Sn_S in free-standing monolayer penta-PdS₂ / HSE (remark: such sites, shapes and spins missed their lab check) / net spin magnetic moment (q = -1): 1 μ_B / nearest-neighbour Sn–S distance in charge state -1: 2.47 Å / Q_B(Sn) at q = -1: 0.81 e
Si₀.₇₅Ge₀.₂₅(001)/SiO₂ interface with Si₀.₇₅Ge₀.₂₅ pseudomorphically strained to Si, Si dangling bond (backed by two Si and one Ge, a model of the Pb1 centre) near the interface, in the Si₀.₇₅Ge₀.₂₅, 1.0 Å away from interface 1 / HSE (remark: one site in one model) / total spin magnetisation in charge state -1: 0.00 μ_B / d(Si–Si), shortest bond of the Si atom, q = -1: 2.337 Å / IAO partial charge on Si (charge state -1): -0.36 e
interstitial H near the a-SiO₂/a-InGaZnO₄ interface, host a-SiO₂, depth from interface 1: 1.5 Å, bonded neighbors: 1 O at q = +1, 1 In and 1 Zn at q = -1 / HSE (remark: one site in one model; its depth differs with its charge) / total spin magnetisation in charge state -1: 0.00 μ_B / closest-neighbor bond length of the H atom, to Zn, charge state -1: 1.707 Å / IAO partial charge on H (charge state -1): -0.37 e
Ga on Hf's site near the interface of amorphous HfO2 on amorphous InGaZn4O7, 0.7 Å into the amorphous HfO2 from interface 1, at a site bonded to 5 O / HSE (remark: one site in one model) / total spin magnetisation in charge state 0: 1 μ_B / closest-neighbor bond length of the Ga atom, to O, charge state 0: 1.864 Å / IAO partial charge on Ga (charge state 0): 1.01 e / largest local magnetic moment by Hirshfeld analysis, on O, charge state 0: 0.51 μ_B
Si dangling bond (backed by two Si and one O) with added H near the interface of HfO2/SiO2 on Si(001) (model 2), 0.6 Å into the silicon from its lower (001) interface with SiO₂ (interface 4) / HSE (remark: one site in one model) / total spin magnetisation in charge state 0: 0.00 μ_B
C vacancy near the interface of SiO2 on 4H-SiC(11-20), at a depth of 5.3 Å in the 4H-SiC from interface 2, site bound to 4 Si / HSE (remark: one site in one model) / total spin magnetisation in charge state +2: 0.00 μ_B / d_min(Si–Si) across the vacancy, q = +2: 3.25 Å
N occupying a lattice site of Si with additional H near the interface between a film of SiO₂ and its Si(001) substrate, z = 2.8 Å into Si, with z = 0 at interface 1 / HSE (remark: one site in one model) / total spin magnetisation in charge state 0: 0.00 μ_B
V_O near the interface of m-HfO₂ (001) over amorphous SiO₂, 5.9 Å from interface 1 on the m-HfO₂ side, 3-fold Hf-coordinated site / HSE (remark: one site in one model) / total spin magnetisation in charge state -1: 1 μ_B / d_min(Hf–Hf) across the vacancy, q = -1: 3.23 Å / largest local magnetic moment by Hirshfeld analysis, on Hf, charge state -1: 0.38 μ_B
V_O near the HfO₂/Si(001) interface, interface 2 between the lower (001) face of Si and amorphous HfO₂, 3.2 Å into the HfO₂, 3 Hf nearest neighbours / HSE (remark: one site in one model) / total spin magnetisation in charge state +2: 0.00 μ_B / d_min(Hf–Hf) across the vacancy, q = +2: 3.66 Å
interstitial H near the interface of amorphous Al2O3 on β-Ga2O3(-201), 1.2 Å deep in the amorphous Al₂O₃ measured from interface #2, number of bonds: 1 to O for charge +1 e, 1 to Ga for charge -1 e / HSE (remark: one site in one model) / total spin magnetisation in charge state 0: 1 μ_B / IAO partial charge on H (charge state 0): 0.09 e / largest local magnetic moment by Hirshfeld analysis, on H, charge state 0: 0.44 μ_B
O-deficient site (V_O) with added S close to the a-Al₂O₃/a-InGa₃Zn₂O₈ interface, 0.7 Å from interface 1 on the amorphous Al₂O₃ side / HSE (remark: one site in one model) / total spin magnetisation in charge state 0: 0.00 μ_B / closest-neighbor bond length of the S atom, to Al, charge state 0: 2.26 Å / IAO partial charge on S (charge state 0): -0.35 e
Si dangling bond (backed by two Si and one Ge) with added OH near the interface of HfO2/SiO2 on Si0.75Ge0.25(001) strained to Si, 0.5 Å beneath interface 1 in Si₀.₇₅Ge₀.₂₅, upper (001) Si₀.₇₅Ge₀.₂₅–SiO₂ interface / HSE (remark: one site in one model) / total spin magnetisation in charge state 0: 0.00 μ_B
interface-adjacent H interstitial in the Al₂O₃/Al₀.₂₅Ga₀.₇₅N(0001) heterostructure, amorphous Al₂O₃ side of interface 1, 1.2 Å in, Al₀.₂₅Ga₀.₇₅N Ga face (0001), bonds to 1 O when q = +1, to 1 Al when q = -1 / HSE (remark: one site in one model; its depth differs with its charge) / total spin magnetisation in charge state -1: 0.00 μ_B / closest-neighbor bond length of the H atom, to Al, charge state -1: 1.612 Å / IAO partial charge on H (charge state -1): -0.27 e
platinum atom replacing tellurium in a free-standing 2H-MoTe₂ monolayer / HSE (remark: such sites, shapes and spins missed their lab check) / net spin magnetic moment (q = +1): 1 μ_B / nearest-neighbour Pt–Mo distance in charge state +1: 2.58 Å / Q_B(Pt) at q = +1: -0.61 e / net spin magnetic moment (q = 0): 0.0 μ_B / nearest-neighbour Pt–Mo distance in charge state 0: 2.63 Å / Q_B(Pt) at q = 0: -0.62 e
near-interface O vacancy with added NH, for a-HfO₂ on a-In₂O₃, 0.0 Å from interface 1 on the amorphous HfO₂ side / HSE (remark: one site in one model; the passivant doesn't stay bonded at the defect; its depth differs with its charge) / total spin magnetisation in charge state +4: 2 μ_B / largest local magnetic moment by Hirshfeld analysis, on N, charge state +4: 0.98 μ_B
near-interface O interstitial in Si₄O₅N₂/Si(001), 5.0 Å into the amorphous Si4O5N2 from interface 2, bonded to 1 N + 1 Si at charge 0, bonded to 2 Si at charge -2 / HSE (remark: one site in one model; its depth differs with its charge) / total spin magnetisation in charge state -1: 1 μ_B / closest-neighbor bond length of the O atom, to Si, charge state -1: 1.663 Å / IAO partial charge on O (charge state -1): -0.80 e / largest local magnetic moment by Hirshfeld analysis, on N, charge state -1: 0.50 μ_B